{"formula": "Au₃SbSe₄", "sg": "P1̄", "xc": "r2SCAN+rVV10", "cell volume per atom [Å^3/atom]": 24}
{"formula": "Mg₇B", "sg": "P3̄m1", "xc": "DFT-r2SCAN", "cell volume per atom [Å^3/atom]": 20}
{"formula": "K8Sr2Re3O12(AsO4)3", "sg": "P3", "xc": "DFT-HSE06", "cell volume per atom [Å^3/atom]": 19}
{"formula": "ordered Hg₀.₅Cd₀.₅SiP₂", "sg": "I4̄", "xc": "DFT-HSE06", "cell volume per atom [Å^3/atom]": 21}
{"formula": "Ga8Si", "sg": "P2221", "xc": "DFT-r2SCAN", "cell volume per atom [Å^3/atom]": 20}
{"formula": "Ti₂Si₅", "sg": "P4̄m2", "xc": "DFT-r2SCAN", "cell volume per atom [Å^3/atom]": 15}
{"formula": "Cr₂Bi₃", "sg": "Immm", "xc": "r2SCAN+rVV10", "cell volume per atom [Å^3/atom]": 25}
{"formula": "MgMn₄Te₅", "sg": "I4/mmm", "xc": "r2SCAN+rVV10", "cell volume per atom [Å^3/atom]": 28}